Simulation summary

## Al6PAs2Sb3 [Cm, #8]
r²SCAN results
average Al-site bond length (4 nearest neighbors): 2.555 Å

## Al4BAs3Sb2 [Cm, #8]
r²SCAN results
average Al-site bond length (4 nearest neighbors): 2.520 Å